Simulation summary

The reaction Mo(CO)3(cht·H)* + H2 → MoH(CO)3* + cht·H2 on amorphous SiO2 with 4.1 OH per nm², carrying the product of O-H* + Mo(cht)(CO)3 → O-Mo(CO)3(cht·H)* (A = 1.45 nm², P = 10 Pa) was studied in transition-state theory on optB88-vdW//r2SCAN+rVV10 (remark: not checked against measurements; one patch of a glass that a learned potential made; the slab has a lower form), where its log10 of the net turnover frequency in s⁻¹ at 150 °C, neglecting competing reactions equals -10.4, its log10 of the net turnover frequency in s⁻¹ at 250 °C, neglecting competing reactions equals -7.9, its log10 of the net turnover frequency in s⁻¹ at 350 °C, neglecting competing reactions equals -6.3 and its log10 of the net turnover frequency in s⁻¹ at 450 °C, neglecting competing reactions equals -5.1.